Simulation summary

compound, space group, system, functional, WF [eV]
CuP4, "P21/c, monoclinic", "(010) surface plane, 4.8 Å film", HISS, 5.2